DFT results

With DFT (LDA), we obtain for Mg2CdY3PtCu2 in Amm2, orthorhombic (remark: doubtful: it includes the strain energy of another functional's geometry) a ΔE_mix vs. P-62m Mg3Y3PtCu2 and P-62m Cd3Y3PtCu2 of -9.133 meV/atom.